DFT results

In4Ga4P2Sb3As3 [C2] | PET-OMat-S (machine-learned potential) | volume: 28 Å^3/atom
CdZn2O3 [Cm] | SevenNet-l3i5 (machine-learned potential) | volume: 14 Å^3/atom